Computed values

## underdense amorphous InGaZnO4 of density 4.75 g/cm³, 9 non-hydroxyl O atoms (those within 4 Å of the defect) at interstitial H (charge -1; as a hydroxyl; nearest metals Zn at 2.5 Å, In at 2.7 Å, In at 2.7 Å, Ga at 2.9 Å and Ga at 3.6 Å)
r2SCAN results
remark: not checked against measurements; a learned potential made the glass; it may ionize in a larger cell; metals trap two of the electrons, and in HSE06 such forms are almost never as stable as charge +1; without the cell's charged background, about 0.2 eV higher per unit of positive charge
average initial-state O 1s BE shift vs. the same atoms in the defect-free cell: -0.23 eV